Simulation summary

r²SCAN ΔSCF on r²SCAN+rVV10 geometries predicts that an In atom (bonded to 3 N, and to 2 O of the surface) of intact adsorbed In(NMe2)3 on bare a-InGaZnO4 (coverage 0.86 per nm²) (remark: not checked against measurements; one small patch, and a learned potential made the glass) has a core-level In 3d5/2 binding-energy shift (relative to In bonded to 3 N in gaseous In(NMe2)3) of 0.60 eV, an initial-state part of the In 3d5/2 shift (relative to In bonded to 3 N in gaseous In(NMe2)3) of 1.65 eV and a final-state (screening) part of the In 3d5/2 shift (relative to In bonded to 3 N in gaseous In(NMe2)3) of -1.05 eV.